Simulation summary

crystal, system, method, remark, result
(111)-oriented TiN terminated by a full monolayer of NH instead of the next plane of nitrogen, "H2 adsorbed, in-plane cell area 0.93 nm²", transition-state theory on r2SCAN+rVV10, not checked against measurements, log10 of the rate constant of molecular desorption in s⁻¹ (350 °C) 13.0; log10 of the rate constant of molecular desorption in s⁻¹ (450 °C) 12.9
clean Mo(110), "(diisopropylamino)silane adsorbed on a full inhibitor layer of (dimethylamino)trimethylsilane (bound by SiMe3(NMe2) → SiC5H14N* + ½ H2; 2.0 per nm²), in-plane cell area 1.54 nm²", transition-state theory on optB88-vdW//r2SCAN+rVV10, not checked against measurements; its electronic state is in doubt; with estimated vibrations, log10 of the rate constant of molecular desorption in s⁻¹ (150 °C) 12.3
"amorphous Si3N4 with 4.3 NH2 and 4.3 NH per nm², carrying the product of Ru(tmm)(CO)3 → Ru(tmm)(CO)2* + CO", "H2 adsorbed, in-plane cell area 1.16 nm²", transition-state theory on r2SCAN+rVV10, not checked against measurements; one patch of a glass that a learned potential made; the slab has a lower form, log10 of the rate constant of molecular desorption in s⁻¹ (350 °C) 13.1; log10 of the rate constant of molecular desorption in s⁻¹ (450 °C) 13.0
"Si0.5Ge0.5(100)-(2×1), with one H on each dimer atom", "tetrakis(dimethylamido)hafnium adsorbed, 1.22 nm² cell", transition-state theory on HSE06-D3(BJ)//r2SCAN+rVV10, not checked against measurements; one random arrangement of the alloy, log10 of the rate constant of molecular desorption in s⁻¹ (150 °C) 10.2; log10 of the rate constant of molecular desorption in s⁻¹ (250 °C) 11.9; log10 of the rate constant of molecular desorption in s⁻¹ (350 °C) 13.0
"methylated amorphous SiO2 (a model of SiOCH), with 2.8 Si-CH3 and 1.4 OH per nm²", "pentakis(dimethylamido)tantalum adsorbed on a full inhibitor layer of (dimethylamino)trimethylsilane (bound by SiMe3(NMe2) + H* → SiC3H9* + C2H7N; 0.7 per nm²), 1.45 nm² cell", transition-state theory on r2SCAN+rVV10, not checked against measurements; one patch of a glass that a learned potential made; the slab may have a lower form; with estimated vibrations, log10 of the rate constant of molecular desorption in s⁻¹ (150 °C) 11.5
amorphous WO3 with 4.1 OH per nm² (a model of tungsten's native oxide), "tricarbonyl(trimethylenemethane)ruthenium adsorbed on a full inhibitor layer of trimethoxy(propyl)silane (bound by Si(nPr)(OMe)3 + H* → SiC5H13O2* + CH4O; 2.0 per nm²), 1.46 nm² cell", transition-state theory on r2SCAN+rVV10, not checked against measurements; one patch of a glass that a learned potential made; with estimated vibrations, log10 of the rate constant of molecular desorption in s⁻¹ (150 °C) 12.3
clean W(110), "(cyclopentadienyl)tris(dimethylamido)hafnium adsorbed on a full inhibitor layer of butylphosphonic acid (bound by BuPO3H2 → PC4H10O3* + ½ H2; 5.4 per nm²), less one molecule per cell,, in-plane cell area 1.48 nm²", transition-state theory on r2SCAN+rVV10, not checked against measurements; the reference layer relaxed to a lower form; with estimated vibrations, log10 of the rate constant of molecular desorption in s⁻¹ (150 °C) 12.9
a-HfO2 (6.7 OH/nm²), "MoO2Cl2 adsorbed on a full inhibitor layer of acetylacetone (enol) (bound by Hacac + OH* → C5H7O2* + H2O; 3.3 per nm²), in-plane cell area 1.19 nm²", transition-state theory on rev-vdW-DF2//r2SCAN+rVV10, not checked against measurements; one patch of a glass that a learned potential made; with estimated vibrations, log10 of the rate constant of molecular desorption in s⁻¹ (250 °C) 12.4
clean Ru(0001), "H2 adsorbed on a full inhibitor layer of 3-hexyne (bound by hexyne → C6H9* + ½ H2; 3.2 per nm²), in-plane cell area 1.57 nm²", transition-state theory on rev-vdW-DF2//r2SCAN+rVV10, r2SCAN+rVV10 missed its lab check on layers' densities and losses, log10 of the rate constant of molecular desorption in s⁻¹ (150 °C) 12.0; log10 of the rate constant of molecular desorption in s⁻¹ (250 °C) 12.0; log10 of the rate constant of molecular desorption in s⁻¹ (350 °C) 11.9; log10 of the rate constant of molecular desorption in s⁻¹ (450 °C) 11.9
"H-capped germanium (100)-(2×1) surface, one H on each atom of the dimers", "PH3 adsorbed, in-plane cell area 1.28 nm²", transition-state theory on r2SCAN+rVV10, not checked against measurements, log10 of the rate constant of molecular desorption in s⁻¹ (150 °C) 12.9
amorphous Al2O3 with 7.2 OH per nm², "MoCl5 adsorbed on a full inhibitor layer of aniline (bound by aniline + OH* → C6H6N* + H2O; 4.5 per nm²), 1.11 nm² cell", transition-state theory on rev-vdW-DF2//r2SCAN+rVV10, not checked against measurements; one patch of a glass that a learned potential made; the slab has a lower form; with estimated vibrations, log10 of the rate constant of molecular desorption in s⁻¹ (250 °C) 12.5
OH-functionalized 4H-SiC(0001) with one group on each top-layer Si atom, "MoOCl4 adsorbed, in-plane cell area 0.98 nm²", transition-state theory on rev-vdW-DF2//r2SCAN+rVV10, not checked against measurements; an electron probably moves on adsorption; on the hexagonally stacked one of this polytype's two terraces, log10 of the rate constant of molecular desorption in s⁻¹ (150 °C) 12.3